Relaxed structures from a DFT study of interstitial Cl in GaAl3P4 (P-43m)

They can include metastable forms and reference structures, such as a clean host or a free molecule. Learned potentials proposed many of the starting structures, and made any amorphous part.

A periodic cell (Al36ClGa12P48, charge +1), relaxed in r2SCAN:
97
Lattice="5.4726 10.9453 5.4726 5.4726 5.4726 -10.9453 -5.4726 10.9453 -5.4726" pbc="T T T"
P 1.364 17.776 -15.027
P 4.104 12.301 -12.298
P 1.376 15.034 -12.314
P 4.093 17.788 -12.317
P 4.086 23.271 -12.316
Ga 0.026 10.944 -10.963
Ga 5.395 5.498 -10.874
Al 2.73 8.218 -10.928
Ga 5.48 10.934 -10.931
Al -2.631 13.591 -10.94
Al 2.734 13.672 -10.936
Ga 0.017 16.403 -10.938
Ga 5.457 16.416 -10.947
Al 2.735 19.157 -10.946
P 4.105 9.575 -9.564
P 1.376 12.297 -9.565
P 6.837 12.315 -9.57
P -1.351 15.033 -9.566
P 4.098 15.042 -9.576
P 1.374 17.785 -9.578
P 6.817 17.804 -9.586
P 4.102 20.536 -9.59
Al 0.11 8.317 -8.32
Al 2.772 5.465 -8.177
Al 5.482 8.215 -8.198
Al -2.737 10.947 -8.201
Al 8.202 10.944 -8.207
Al 2.758 10.953 -8.191
Al 0.016 13.666 -8.199
Al 5.47 13.686 -8.206
Al 2.731 16.41 -8.212
Al 8.177 16.428 -8.215
Al 5.454 19.162 -8.216
Al 2.722 21.892 -8.231
Al 5.501 24.6 -8.213
P 4.092 17.79 -6.851
P 1.35 20.538 -6.866
P 4.149 23.207 -6.874
P 4.124 6.836 -6.832
P 1.39 9.582 -6.818
P 6.838 9.584 -6.833
P -1.369 12.312 -6.839
P 4.1 12.338 -6.831
P 1.366 15.047 -6.839
P 6.831 15.057 -6.84
P 9.515 17.743 -6.773
P 6.841 20.51 -6.845
Al 2.767 8.194 -5.478
Al -2.899 8.401 -5.504
Ga 0 10.954 -5.468
Ga 5.465 10.953 -5.472
Al 2.736 13.696 -5.454
Al 8.19 13.684 -5.471
Ga -0.073 16.395 -5.534
Ga 5.459 16.426 -5.483
Al 2.71 19.162 -5.518
Al -2.729 13.659 -5.444
Ga 0.481 4.991 -4.992
P 1.215 17.844 -4.24
P -1.373 9.561 -4.128
P 4.096 9.582 -4.104
P 1.364 12.323 -4.099
P 6.816 12.337 -4.097
P -1.377 15.044 -4.099
P 9.567 15.013 -4.073
P 4.092 15.096 -4.08
P 6.86 17.753 -4.094
P 4.084 20.539 -4.141
P 1.444 6.844 -4.03
Al 2.533 16.463 -2.943
Al 5.468 8.205 -2.752
Al -0.073 19.18 -2.762
Al 2.791 5.449 -2.68
Al -2.706 5.456 -2.716
Al -0.032 8.187 -2.727
Al -2.731 10.931 -2.73
Al 2.72 10.94 -2.74
Al -0.01 13.68 -2.729
Al 5.446 13.688 -2.712
Al 0.053 2.581 -2.58
P 3.681 18.293 -1.874
P 4.086 6.866 -1.377
P 1.339 9.575 -1.388
P 4.089 12.313 -1.37
P 6.954 14.946 -1.352
P 1.368 15.067 -1.392
P 1.224 20.636 -1.401
P 1.388 4.083 -1.34
Cl 4.059 16.708 -0.559
Al 2.703 8.214 -0.01
Ga 5.465 10.948 -0.003
Al 2.743 13.673 0.004
Ga -0.004 16.427 -0.017
P 4.057 9.605 1.343
P 1.413 17.783 1.337
P 6.862 12.302 1.368
P 4.145 14.843 1.573

A periodic cell (Al18ClGa6P24, charge +1), relaxed in HSE06:
49
Lattice="-5.4726 -5.4726 5.4726 -5.4726 5.4726 5.4726 -5.4726 0 -10.9453" pbc="T T T"
P -6.854 1.362 -6.902
P -9.556 -1.333 -6.826
Al -8.236 2.689 -5.554
Al -8.227 -2.741 -5.472
Ga -5.52 0.025 -5.505
P -9.775 -4.141 -4.308
P -6.836 -1.365 -4.083
P -9.585 1.387 -4.111
Al -10.955 -2.74 -2.765
Al -2.72 0.109 -2.803
Al -5.277 -2.534 -2.714
Al -8.223 0.017 -2.746
Al -11.021 2.682 -2.749
Al -5.502 2.729 -2.746
Cl -7.806 -4.027 -2.348
P -9.561 -1.366 -1.364
P -12.369 1.352 -1.367
P -6.857 1.373 -1.382
P -9.675 4.027 -1.363
P -3.977 -1.205 -1.338
P -6.356 -3.658 -0.871
Ga -0.161 -0.029 -0.166
Ga -10.964 0.024 -0.027
Ga -5.454 0.075 0.002
Al -8.227 2.718 -0.023
Al -8.192 -2.526 0.197
P -9.596 -4.064 1.31
P -12.317 -1.442 1.271
P -1.383 -1.36 1.363
P -9.609 1.391 1.386
P -4.096 1.417 1.368
P -6.894 4.1 1.362
P -6.799 -1.193 1.486
Al -14.133 -0.427 2.292
Al -5.444 -2.666 2.748
Al -2.754 0.008 2.703
Al -5.498 2.743 2.719
Al -8.223 0.107 2.803
P -6.882 -4.007 4.018
P -9.584 -1.359 4.066
P -6.838 1.425 4.143
P -4.137 4.102 4.067
Al -8.217 -2.702 5.462
Ga -5.478 0.018 5.475
Al -8.206 2.773 5.483
Ga -10.862 -0.107 5.571
P -6.845 -1.351 6.832
P -9.571 1.406 6.861
Al -8.227 -0.007 8.201

A periodic cell (Al18ClGa6P24, net moment 1 μB), relaxed in HSE06 with forces of up to 0.25 eV/Å left:
49
Lattice="-5.4726 -5.4726 5.4726 -5.4726 5.4726 5.4726 -5.4726 0 -10.9453" pbc="T T T"
P -6.856 1.373 -6.886
P -9.554 -1.324 -6.841
Al -8.226 -2.728 -5.484
Ga -10.937 0.008 -5.458
Ga -5.521 0.008 -5.501
Al -8.231 2.727 -5.507
P -9.783 -4.089 -4.319
P -6.838 -1.373 -4.082
P -9.575 1.378 -4.101
Al -10.963 -2.726 -2.767
Al -2.726 0.101 -2.798
Al -5.298 -2.557 -2.721
Al -8.223 -0.001 -2.749
Al -10.975 2.724 -2.748
Al -5.482 2.737 -2.746
Cl -7.858 -4.114 -2.372
P -9.564 -1.368 -1.367
P -12.344 1.364 -1.369
P -6.86 1.383 -1.389
P -3.994 -1.222 -1.337
P -9.653 4.037 -1.322
P -6.397 -3.681 -0.906
Ga -0.147 -0.013 -0.158
Ga -10.956 0.01 -0.017
Ga -5.46 0.084 -0.005
Al -8.221 2.729 -0.005
Al -8.204 -2.542 0.179
P -9.596 -4.074 1.315
P -12.28 -1.432 1.296
P -1.369 -1.349 1.363
P -9.596 1.387 1.388
P -4.093 1.416 1.369
P -6.872 4.109 1.372
P -6.803 -1.203 1.468
Al -14.267 -0.551 2.162
Al -5.449 -2.662 2.745
Al -2.737 0.017 2.706
Al -5.482 2.748 2.729
Al -8.214 0.104 2.803
P -6.893 -4.001 4.011
P -9.576 -1.35 4.079
P -6.827 1.423 4.149
P -4.126 4.11 4.078
Al -8.215 -2.7 5.466
Al -8.199 2.778 5.492
Ga -10.862 -0.082 5.566
P -6.862 -1.336 6.839
P -9.564 1.414 6.87
Al -8.223 0.012 8.22

A periodic cell (Al18ClGa6P24, charge -1), relaxed in HSE06:
49
Lattice="-5.4726 -5.4726 5.4726 -5.4726 5.4726 5.4726 -5.4726 0 -10.9453" pbc="T T T"
P -6.879 1.4 -6.871
Ga -5.466 0.095 -5.502
Al -8.228 2.72 -5.47
Al -8.219 -2.725 -5.444
Ga -10.952 0.011 -5.448
P -9.769 -4.128 -4.135
P -6.821 -1.18 -4.125
P -9.594 1.393 -4.089
Al -11.002 -2.721 -2.762
Al -10.963 2.762 -2.751
Al -5.502 -2.726 -2.725
Al -2.766 0 -2.745
Al -8.198 0.064 -2.731
Al -5.476 2.724 -2.721
P -12.312 1.367 -1.452
P -9.519 -1.42 -1.428
P -4.108 -1.358 -1.353
P -9.598 4.11 -1.353
P -15.061 -1.349 -1.35
P -6.839 1.397 -1.334
P -6.822 -4.126 -1.182
Ga -10.888 -0.056 -0.048
Ga -5.476 0.01 0.015
Ga -0.109 -0.01 -0.024
Al -8.202 2.759 0.017
Al -8.186 -2.716 0.057
P -9.571 -4.071 1.38
P -12.314 -1.462 1.365
P -1.424 -1.374 1.373
P -6.83 -1.342 1.409
P -9.483 1.363 1.381
P -4.117 1.39 1.379
P -6.846 4.075 1.43
Cl -12.424 1.475 1.478
Al -13.698 0.021 2.745
Al -2.766 0.007 2.74
Al -5.48 -2.728 2.753
Al -8.192 0.01 2.771
Al -5.473 2.729 2.784
P -6.891 -4.092 4.073
P -4.126 -1.354 4.113
P -9.605 -1.347 4.124
P -6.851 1.376 4.145
Al -8.236 -2.728 5.46
Al -8.242 2.732 5.491
Ga -10.947 -0.015 5.582
P -6.879 -1.358 6.82
P -9.577 1.373 6.884
Al -8.213 0.003 8.203

A periodic cell (Al18ClGa6P24, net moment 1 μB), relaxed in HSE06:
49
Lattice="-5.4726 -5.4726 5.4726 -5.4726 5.4726 5.4726 -5.4726 0 -10.9453" pbc="T T T"
P -6.861 1.356 -6.914
P -9.559 -1.337 -6.832
Al -8.249 2.671 -5.556
Al -8.239 -2.752 -5.459
Ga -5.52 0.021 -5.515
P -9.818 -4.158 -4.345
P -6.838 -1.358 -4.095
P -9.6 1.377 -4.108
Al -10.939 -2.761 -2.776
Al -8.22 0.013 -2.75
Al -2.734 0.114 -2.833
Al -11.026 2.695 -2.751
Al -5.508 2.736 -2.752
Al -5.36 -2.581 -2.661
Al -13.648 -0.028 -2.684
Cl -7.662 -4.085 -2.416
P -9.563 -1.369 -1.377
P -3.986 -1.195 -1.371
P -6.868 1.385 -1.38
P -9.666 4.041 -1.386
P -12.332 1.352 -1.331
P -6.117 -3.457 -0.585
Ga -0.196 -0.02 -0.202
Ga -10.944 0.004 0.006
Ga -5.467 0.059 -0.006
Al -8.242 2.732 -0.016
Al -8.168 -2.569 0.133
P -9.61 -4.051 1.292
P -12.34 -1.466 1.26
P -1.398 -1.357 1.347
P -9.617 1.409 1.408
P -4.106 1.417 1.354
P -6.883 4.105 1.354
P -6.836 -1.183 1.484
Al -14.115 -0.356 2.286
Al -5.442 -2.662 2.708
Al -2.762 0.008 2.694
Al -5.51 2.739 2.716
Al -8.235 0.117 2.814
P -6.899 -3.996 3.976
P -9.602 -1.349 4.076
P -4.146 4.086 4.072
P -6.852 1.435 4.159
Al -8.223 -2.7 5.445
Ga -5.489 0.009 5.471
Al -8.249 2.776 5.491
Ga -10.85 -0.054 5.591
P -6.843 -1.369 6.839
P -9.494 1.37 6.94

A periodic cell (Al18ClGa6P24, charge +1), relaxed in DD-RSH-CAM:
49
Lattice="-5.4726 -5.4726 5.4726 -5.4726 5.4726 5.4726 -5.4726 0 -10.9453" pbc="T T T"
P -6.857 1.363 -6.905
P -9.552 -1.335 -6.827
Al -8.235 2.688 -5.554
Al -8.226 -2.742 -5.472
Ga -5.521 0.025 -5.504
P -9.772 -4.138 -4.305
P -6.839 -1.369 -4.079
P -9.583 1.389 -4.109
Al -10.955 -2.741 -2.765
Al -2.718 0.112 -2.802
Al -5.277 -2.533 -2.713
Al -8.224 0.016 -2.747
Al -11.02 2.68 -2.747
Al -5.503 2.728 -2.746
Cl -7.807 -4.028 -2.349
P -9.559 -1.37 -1.367
P -12.373 1.353 -1.37
P -6.86 1.374 -1.385
P -9.674 4.025 -1.363
P -3.971 -1.207 -1.34
P -6.363 -3.652 -0.878
Ga -0.162 -0.03 -0.167
Ga -10.963 0.024 -0.027
Ga -5.455 0.073 0.001
Al -8.227 2.717 -0.023
Al -8.192 -2.525 0.197
P -9.594 -4.061 1.312
P -12.318 -1.445 1.272
P -1.384 -1.363 1.368
P -9.607 1.394 1.389
P -4.095 1.419 1.37
P -6.898 4.098 1.365
P -6.801 -1.195 1.491
Al -14.13 -0.426 2.296
Al -5.442 -2.665 2.748
Al -2.754 0.008 2.703
Al -5.498 2.744 2.718
Al -8.223 0.109 2.804
P -6.883 -4.001 4.017
P -9.582 -1.362 4.061
P -6.84 1.429 4.141
P -4.133 4.099 4.065
Al -8.218 -2.702 5.463
Ga -5.478 0.018 5.475
Al -8.205 2.774 5.485
Ga -10.865 -0.107 5.567
P -6.848 -1.354 6.835
P -9.571 1.408 6.86
Al -8.229 -0.006 8.199

A periodic cell (Al18ClGa6P24, net moment 1 μB), relaxed in DD-RSH-CAM with forces of up to 0.22 eV/Å left:
49
Lattice="-5.4726 -5.4726 5.4726 -5.4726 5.4726 5.4726 -5.4726 0 -10.9453" pbc="T T T"
P -6.858 1.375 -6.891
P -9.551 -1.325 -6.843
Al -8.225 -2.727 -5.483
Ga -10.936 0.009 -5.456
Ga -5.521 0.008 -5.502
Al -8.229 2.725 -5.509
P -9.78 -4.084 -4.315
P -6.839 -1.377 -4.079
P -9.572 1.384 -4.097
Al -10.964 -2.723 -2.768
Al -2.724 0.103 -2.796
Al -5.296 -2.555 -2.721
Al -8.223 -0.002 -2.75
Al -10.976 2.722 -2.745
Al -5.482 2.735 -2.746
Cl -7.859 -4.112 -2.373
P -9.562 -1.371 -1.369
P -12.35 1.365 -1.371
P -6.864 1.384 -1.393
P -3.988 -1.224 -1.339
P -9.65 4.033 -1.325
P -6.403 -3.674 -0.912
Ga -0.145 -0.016 -0.156
Ga -10.957 0.009 -0.018
Ga -5.461 0.083 -0.006
Al -8.22 2.727 -0.005
Al -8.205 -2.541 0.18
P -9.594 -4.072 1.317
P -12.283 -1.436 1.3
P -1.371 -1.352 1.368
P -9.595 1.388 1.39
P -4.092 1.418 1.37
P -6.876 4.106 1.374
P -6.805 -1.205 1.473
Al -14.263 -0.546 2.166
Al -5.448 -2.663 2.745
Al -2.738 0.017 2.705
Al -5.482 2.748 2.728
Al -8.214 0.106 2.803
P -6.892 -3.998 4.012
P -9.573 -1.354 4.074
P -6.829 1.426 4.147
P -4.121 4.106 4.075
Al -8.216 -2.7 5.466
Al -8.198 2.777 5.493
Ga -10.866 -0.082 5.562
P -6.865 -1.338 6.841
P -9.566 1.416 6.869
Al -8.225 0.013 8.217

A periodic cell (Al18ClGa6P24, charge -1), relaxed in DD-RSH-CAM:
49
Lattice="-5.4726 -5.4726 5.4726 -5.4726 5.4726 5.4726 -5.4726 0 -10.9453" pbc="T T T"
P -6.883 1.4 -6.873
Ga -5.466 0.093 -5.503
Al -8.228 2.719 -5.469
Al -8.216 -2.728 -5.442
Ga -10.951 0.009 -5.447
P -9.766 -4.122 -4.129
P -6.826 -1.183 -4.12
P -9.593 1.396 -4.086
Al -11.004 -2.72 -2.759
Al -10.963 2.763 -2.751
Al -5.504 -2.729 -2.729
Al -2.765 0 -2.744
Al -8.2 0.065 -2.729
Al -5.477 2.723 -2.722
P -12.314 1.369 -1.456
P -15.057 -1.351 -1.352
P -9.519 -1.421 -1.428
P -4.108 -1.364 -1.358
P -9.593 4.109 -1.358
P -6.841 1.399 -1.336
P -6.828 -4.12 -1.185
Ga -10.89 -0.054 -0.046
Ga -5.476 0.008 0.015
Ga -0.107 -0.009 -0.024
Al -8.201 2.759 0.017
Al -8.189 -2.714 0.059
P -9.569 -4.071 1.384
P -12.316 -1.465 1.367
P -1.425 -1.375 1.375
P -6.832 -1.344 1.412
P -9.479 1.365 1.383
P -4.116 1.392 1.381
P -6.849 4.073 1.432
Cl -12.419 1.47 1.473
Al -13.695 0.023 2.742
Al -2.767 0.007 2.739
Al -5.479 -2.727 2.753
Al -8.19 0.011 2.772
Al -5.473 2.729 2.784
P -6.892 -4.088 4.07
P -4.12 -1.359 4.113
P -9.603 -1.348 4.12
P -6.852 1.378 4.144
Al -8.237 -2.729 5.459
Al -8.242 2.733 5.491
Ga -10.948 -0.015 5.579
P -6.883 -1.361 6.822
P -9.576 1.377 6.885
Al -8.214 0.004 8.201

A periodic cell (Al18ClGa6P24, net moment 1 μB), relaxed in DD-RSH-CAM:
49
Lattice="-5.4726 -5.4726 5.4726 -5.4726 5.4726 5.4726 -5.4726 0 -10.9453" pbc="T T T"
P -6.864 1.358 -6.917
P -9.556 -1.34 -6.833
Al -8.249 2.669 -5.556
Al -8.239 -2.753 -5.458
Ga -5.521 0.02 -5.514
P -9.815 -4.156 -4.342
P -6.841 -1.362 -4.091
P -9.599 1.379 -4.105
Al -10.939 -2.762 -2.776
Al -8.221 0.013 -2.751
Al -2.732 0.116 -2.833
Al -5.51 2.735 -2.752
Al -5.359 -2.579 -2.662
Al -13.648 -0.027 -2.685
Al -11.025 2.694 -2.749
Cl -7.659 -4.088 -2.414
P -9.561 -1.373 -1.381
P -3.98 -1.197 -1.375
P -6.871 1.385 -1.382
P -9.664 4.039 -1.387
P -12.334 1.353 -1.333
P -6.12 -3.446 -0.588
Ga -0.196 -0.02 -0.202
Ga -10.942 0.004 0.007
Ga -5.468 0.055 -0.007
Al -8.242 2.731 -0.017
Al -8.17 -2.567 0.134
P -9.609 -4.048 1.295
P -12.341 -1.469 1.261
P -1.398 -1.36 1.352
P -9.614 1.413 1.41
P -4.105 1.418 1.356
P -6.887 4.102 1.356
P -6.84 -1.185 1.488
Al -14.111 -0.354 2.289
Al -5.44 -2.662 2.707
Al -2.763 0.007 2.694
Al -5.51 2.74 2.715
Al -8.235 0.119 2.816
P -6.9 -3.99 3.973
P -9.601 -1.352 4.072
P -4.142 4.083 4.071
P -6.854 1.439 4.157
Al -8.224 -2.7 5.445
Ga -5.489 0.008 5.471
Al -8.249 2.777 5.492
Ga -10.854 -0.053 5.586
P -6.846 -1.372 6.841
P -9.495 1.371 6.939
